Simulation summary

When Bi$_{2}$As$_{2}$Se$_{3}$O$_{4}$ [Amm2] is calculated with SCAN+rVV10, the theoretical VBM–CBM gap is 0.22 eV.